r2SCAN+U predicts that monoclinic FMn₆O₁₁ [C2] has an elastic constant (C44) of 77.0 GPa, an elastic constant (C55) of 161 GPa, an elastic constant (C66) of 77.9 GPa, an elastic constant (C15) of -17.6 GPa, an elastic constant (C25) of 56.2 GPa and an elastic constant (C35) of -14.6 GPa.